Simulation summary

| Crystal | Space group | Case | Functional | Remark | Result |
|---|---|---|---|---|---|
| amorphous HfO2 with 6.7 OH per nm² | - | reaction O-H* + HfCp(NMe2)3 → O-Hf(C5H5)(NMe2)2* + HNMe2 (HfCp(NMe2)3 = (cyclopentadienyl)tris(dimethylamido)hafnium) at a full inhibitor layer of HCOOH (bound by HCOOH + OH* → CHO2* + H2O; 6.7 per nm²), less one molecule per cell,, 1.19 nm² cell | r²SCAN+rVV10 | not checked against measurements; a lower path may exist; a surface atom is drawn up, over an unknown barrier; one patch of a glass that a learned potential made; other bonds change too; the top may be a constrained point on the way into the layer | apparent activation energy relative to the separated reactants 1.06 eV; change in transition-state energy due to the inhibitor (inhibited − uninhibited, most favorable site on each) 2.79 eV |
| a-SiO2 (4.1 OH/nm²) | - | surface O atom (bonded to Si, and to Si of the adsorbate; 0.4 Å below the adsorbate-free surface's top heavy atom) beside the adsorbed product of the step O-Si(SiCl3)Cl2* + H2O → O-Si(SiCl3)Cl(OH)* + HCl (earlier: Si2Cl6 binds at O-H and loses Cl as HCl; SiCl3 = trichlorosilyl), adsorption density 0.69 nm⁻² | r²SCAN on r²SCAN+rVV10 geometries | one small patch, and a learned potential made the glass; the surface is metastable, as it has a lower form; the product may have lower forms | Bader effective charge of oxygen in the ground state -1.62 e; q_Bader(O) with the core hole (hole charge included) -0.91 e |
| gas-phase reaction Ti(NMe2)4(thf) → Ti(NMe2)4 + THF | - | thf: tetrahydrofuran | ωB97M(2)//PBE0-D3(BJ) | not checked against measurements; a ligand is only loosely held | bond dissociation enthalpy (BDE) at 298 K 20.0 kJ/mol |
| gas-phase reaction SiMe3(nBu) → SiMe3 + nBu | - | - | a collision-limit estimate on r²SCAN-D4//PBE0-D3(BJ) | not checked against measurements | log10 of the upper-bound first-order rate constant (s⁻¹) in the high-pressure limit at 200 °C -17.1; log10 of the upper-bound first-order rate constant (s⁻¹) in the high-pressure limit at 300 °C -10.6; log10 of the upper-bound first-order rate constant (s⁻¹) in the high-pressure limit at 400 °C -6.0 |
| gas-phase addition reaction of MoOF4 with SiH4 giving Mo(SiH3)(OH)F4 | - | - | PW6B95-D3(BJ)//ωB97X-D3(BJ) | not checked against measurements; a species has a lower, rearranged form | ΔH of reaction at 298 K 97.7 kJ/mol |
| interstitial H at the interfaces of Si3N4 on both polar surfaces of Al0.25Ga0.75N | - | in Si3N4 (amorphous), d = 5.4 Å from interface 2 with Al0.25Ga0.75N(000-1), N face, bonded to 1 N and to 1 Si in charge states +1 and -1, respectively | HSE06 hybrid DFT | one site in one model; not converged with the cell's size; this method missed its lab check; includes rebonding | mass-weighted structural difference between the equilibrium geometries in charge states +1 and -1 10.5 amu^½ Å |
| gas-phase reaction ZnEt2 → ZnEt + Et | - | - | PBE0-D3(BJ) | - | Zn-C internuclear distance to the outgoing ligand in the undissociated reactant 1.941 Å; total Wiberg-Mayer bond order to the leaving ligand 0.54; inverse compliance constant of the breaking bond 216 N/m; total Bader charge of the departing ligand in the reactant complex -0.40 e; electronic dissociation energy with fragments kept at their geometries in the reactant 316 kJ/mol |
| beta-gallium sesquioxide | C2/m, monoclinic | O-site As, charge -1, on the O site with 3 Ga at 1.84 to 1.94 Å, atom: As with 5 Ga at 2.25 to 2.73 Å and 4 O at 2.82 to 2.85 Å, part of the defect | r2SCAN meta-GGA | - | ground-state partial charge on arsenic from Bader analysis -0.85 e |
| Si dangling bond (three Si back bonds) near the interface of HfO2/SiO2/Si(001) | - | 0.6 Å into the Si from interface 4, the lower (001) face of Si against SiO2, total charge 0, reaction: Si• + HF → Si-F + H | r²SCAN + harmonic transition-state theory | one path at one site in one model; the released atom ends up bonded, not free; the reactants have a lower arrangement; only H's modes are counted; no tunnelling; not checked against measurements | KIE (k_H/k_D) of the forward reaction at 125 °C 4.5; KIE (k_H/k_D) of the forward reaction at 400 °C 2.5 |
| amorphous indium gallium zinc oxide with an atomic ratio of In:Ga:Zn = 1:3:2 | - | O atom (of those within 4 Å) whose 1s level changes most at an O vacancy (charge 0) | LAK with a full core hole on r²SCAN geometries | such values missed their lab check; a learned potential made the glass | ⟨ΔE_centroid⟩ (O K-edge XAS, same atom with defect minus without, mean over 16 sites) -0.03 eV; O K-edge absorption centroid shift relative to the same atom without the defect, minimum over 16 sites -0.39 eV; O K-edge XANES centroid shift vs. the same atom without the defect (max of 16 sites) 0.38 eV; 1σ width of the distribution of O K-edge absorption centroid shifts over 16 sites 0.20 eV; 4-site average of the K-edge NEXAFS centroid shift for O bonded to 2 Ga and 1 Zn, with respect to the same atom in the defect-free cell 0.10 eV; 3-site average of the K-edge NEXAFS centroid shift for O bonded to 1 Ga and 3 Zn, with respect to the same atom in the defect-free cell 0.04 eV |
| amorphous In-Ga-Zn oxide (In:Ga:Zn = 4:2:3) | - | O atom (bonded to 3 In and 1 Zn; 3.21 Å from the defect) at an O vacancy (charge 0; the missing O was bonded to 3 In and 1 Zn; nearest metals In at 1.8 Å, Zn at 1.8 Å, In at 2.5 Å, In at 3.1 Å and Zn at 3.6 Å) | r2SCAN meta-GGA | such values missed their lab check; a learned potential made the glass | NQCC C_Q for ¹⁷O -2.87 MHz; electric field gradient asymmetry parameter 0.47 |
| single W adatom on the Ta(110) surface whose outermost layer is one-quarter In | - | - | transition-state theory on PBEsol with r²SCAN+rVV10's prefactor | not checked against measurements; the added element's arrangement is assumed; the prefactor is assumed, and may be tenfold off | surface exchange rate per path for the adatom at 25 °C 3.3e-05 s⁻¹; surface exchange rate per path for the adatom at 100 °C 0.081 s⁻¹; surface exchange rate per path for the adatom at 250 °C 600 s⁻¹; surface exchange rate per path for the adatom at 400 °C 85000 s⁻¹ |
| a-InGaZnO4 (cooling rate 270 K/ps) | - | Zn atom (bonded to 4 O; 3.95 Å from the defect) at an O vacancy holding two H (charge 0; as two H on metals; the missing O was bonded to 2 In and 2 Zn; nearest metals Zn at 1.8 Å, Zn at 2.0 Å, In at 2.2 Å, Ga at 3.4 Å and Ga at 3.5 Å) | LAK on r²SCAN geometries | such values missed their lab check; a learned potential made the glass; includes a lasting rearrangement of the glass | nuclear quadrupole coupling constant C_Q of ⁶⁷Zn -14.3 MHz |
| aqueous [TiF(OH)3(H2O)2] | - | distorted octahedral, singlet | ωB97M-V/SMD//B3LYP-D4 with no outer waters | - | bond order between titanium and fluorine from Wiberg analysis 0.64; min. Ti–O(hydroxo) Wiberg bond order (WBO) 0.83; Ti–OH Wiberg bond order (highest value) 0.99; Ti–O_w Wiberg bond index (min) 0.19; max. WBI(Ti–OH2) 0.24 |
| bare Ir(111) | - | C atom (bonded to H and 2 O) of intact adsorbed HCOOH, coverage 0.98 per nm² | r²SCAN ΔSCF on r²SCAN+rVV10 geometries | - | C 1s binding energy (referenced to the Fermi level, calibrated to one measured line) 287.54 eV |
| gaseous WF3 | - | name: tungsten trifluoride | ωB97M-V//ωB97X-D3(BJ) | not checked against measurements; a ground state's spin is unsure | vertical IP 9.07 eV; vertical electron affinity (VEA) 1.23 eV; adiabatic electron affinity (EA_a) 1.26 eV |
| tetragonal P42/nmc phase of Hf0.5Zr0.5O2 with La (3.12% of cation sites) and Y (3.12% of cation sites), charge-balanced by vacancies on 1.56% of the O sublattice | - | unstressed, disorder represented by a single Hf15Zr15LaYO63 quasirandom cell | r²SCAN+rVV10 | not checked against measurements; the tetragonal cell is distorted, and is tetragonal only on average | shortest cell edge in the pseudocubic setting 5.093 Å; intermediate pseudo-cubic cell parameter 5.100 Å; longest edge of the pseudocubic cell 5.206 Å |
| gaseous Si2H5(NiPr2) | - | name: (diisopropylamino)disilane | ωB97M-V//ωB97X-D3(BJ) | - | positive-ion energy change on relaxing from the neutral's geometry -0.32 eV |
| cubic strontium titanium trioxide | - | H interstitial | DD-RSH-CAM | a lower state may be missing; this method missed its lab check on levels | emission FWHM at room temperature for hole capture in charge state 0 0.64 eV |
| reaction Al(CH3CH(CH2)CH3)3F* + TiF3* → Al(CH3CH(CH2)CH3)2F* + Ti(CH3CH(CH2)CH3)F3* on Al-terminated γ-TiAl(110) | - | - | optB88-vdW//rev-vdW-DF2 | the same calculation in rev-vdW-DF2 missed its lab check | activation energy relative to the separately adsorbed reactants 0.34 eV |
| gas-phase dissociation ScCl2(NEtMe) → ScCl(NEtMe) + Cl | - | - | PBE0-D3(BJ)//ωB97X-D3(BJ) | not checked against measurements | bond dissociation energy at 0 K 5.26 eV |
| added Mg atom in a-Si:H (H content 10 at.%) | - | charge state +1, E_F at midgap, averaged over the lowest-energy site of each cell | HSE06 on r²SCAN geometries | not checked against measurements; a learned potential made the glass; charge or spin leaves the guest in some cells; the glass settled further in some cells | incorporation energy relative to an isolated Mg atom -1.24 eV |
| clean C54 TiSi2(001) surface | - | surface Ti atom (bonded to H and 8 Si, and to C and Ru of the adsorbate; level with the adsorbate-free surface's top heavy atom; one of 2 alike) beside intact adsorbed RuCp2, adsorption density 0.64 nm⁻² | r²SCAN ΔSCF on r²SCAN+rVV10 geometries | its lab check passed, but had no case like this; the thin slab distorts; the surface is metastable, as it has a lower form; partly dissociated, with a bond stretched by over 18% | Ti 2p3/2 core-level shift with respect to the substrate line 0.52 eV; Ti 2p3/2 core-level shift excluding final-state screening, relative to the same line of the substrate 0.88 eV; final-state contribution to the Ti 2p3/2 core-level shift relative to the substrate peak -0.36 eV |
| bare, unpassivated (100) TiN | - | Pt atom (bonded to 4 C, and to Ti of the surface) of intact adsorbed Pt(MeCp)Me3, adsorption density 0.86 nm⁻² | PBEsol ΔSCF on r²SCAN+rVV10 geometries | its lab check passed, but had no case like this; partly dissociated, with a bond stretched by over 18%; its calibration, in a metal, may not carry over; less sure for a transition metal in a compound | Pt 4f7/2 binding energy (referenced to the Fermi level, calibrated to one measured line) 72.44 eV |
| pair of neutral Rb and Pb atoms in vacuum | - | state: lowest found, energy reference: free atoms | scalar-relativistic MP2 | not checked against measurements; lacks spin-orbit coupling, which matters here | energy relative to the separated atoms at R = 1.8 Å 14.81 eV; energy relative to the separated atoms at R = 2 Å 7.509 eV; energy relative to the separated atoms at R = 2.2 Å 3.760 eV; energy relative to the separated atoms at R = 2.4 Å 1.511 eV; energy relative to the separated atoms at R = 2.6 Å 0.125 eV; energy relative to the separated atoms at R = 2.8 Å -0.658 eV |
| amorphous indium gallium zinc oxide with an atomic ratio of In:Ga:Zn = 2:1:2 | - | In atom (neighbours O at 2.16, 2.20, 2.21 and 2.21 Å; nearest metal Zn at 3.07 Å; 1.97 Å from the defect) with the most spin in its sphere at an O vacancy (charge +1; the missing O was bonded to 3 In and 1 Zn; nearest metals In at 2.0 Å, Zn at 2.1 Å, In at 2.2 Å, In at 2.6 Å and Zn at 3.6 Å) | LAK on r²SCAN geometries | a learned potential made the glass; this form is never the stable one in HSE06 | integrated s spin density within the atom's PAW sphere 0.124 electrons; atomic p spin population (PAW sphere) 0.096 electrons; local d spin magnetization in the PAW sphere -0.001 electrons |
| an extra Rh atom in amorphous HfSiO4 | - | charge +1, Fermi level at mid-gap, mean over cells' lowest sites | HSE06 on r²SCAN geometries | not checked against measurements; a learned potential made the glass | incorporation energy relative to an isolated Rh atom -2.76 eV |
| H adsorbed on clean RuAl(110), coverage 16.0 nm⁻² | - | surface unit cell of 1.00 nm² | r²SCAN+rVV10 | from a provisional projection; r2SCAN+rVV10's magnetism here may be an artefact | mean H-Ru ICOHP (added H bonded to 1 Al and 2 Ru) -1.67 eV; mean H-Ru bond order ICOBI (added H bonded to 1 Al and 2 Ru) 0.24; mean H-Al ICOHP (added H bonded to 1 Al and 2 Ru) -2.39 eV; mean H-Al bond order ICOBI (added H bonded to 1 Al and 2 Ru) 0.30 |
| fluorine-passivated wurtzite ZnO(10-10) with 11.9 fluorine atoms per nm² | - | ligand transfer F* + Si(CH3)3(NMe2) → NMe2* + SiF(CH3)3, which hands NMe2 to a top Zn atom (originally bonded to 4 F and 1 O), surface unit cell of 1.34 nm² | HSE06-D3(BJ)//r²SCAN+rVV10 | not checked against measurements; the surface is metastable, as it has a lower form | ΔE_ads before reaction (negative if bound) -1.54 eV; ΔE_rxn (separated reactants → separated products) -1.00 eV; reaction energy from the separated reactants to the separated products, in the surface's lowest form found -0.96 eV |
| gas-phase reaction SiCl3(CH2CH2CH3) + Si(NH2)(OSiH3)3 → SiCl2(NH2)(CH2CH2CH3) + SiCl(OSiH3)3 | - | second reactant: a molecular model of an amino group on oxide; surface modeled: silicon oxynitride | transition-state theory with Eckart tunneling on ωB97M-V//ωB97X-D3(BJ) | not checked against measurements; another path may be far faster | log10 of the high-pressure-limit rate constant (cm³ molecule⁻¹ s⁻¹) at 100 °C -25.1; log10 of the high-pressure-limit rate constant (cm³ molecule⁻¹ s⁻¹) at 200 °C -23.7; log10 of the high-pressure-limit rate constant (cm³ molecule⁻¹ s⁻¹) at 300 °C -22.8; log10 of the high-pressure-limit rate constant (cm³ molecule⁻¹ s⁻¹) at 400 °C -22.2 |
| the gas-phase ion-pair formation e⁻ + MoEt → Mo⁺ + C2H5⁻ + e⁻ | - | - | PBE0-D3(BJ)//ωB97X-D3(BJ) | not checked against measurements | thermochemical threshold at 0 K 9.40 eV |
| tetragonal (P42/nmc) ZrO2 with Sm on 6.25% of the cation sites and compensating vacancies on 1.56% of the O sites | - | stress-free, one quasi-random Zr30Sm2O63 cell | r²SCAN+rVV10 | - | mass density 6.194 g cm⁻³; effective infrared-active mode frequency 223 1/cm |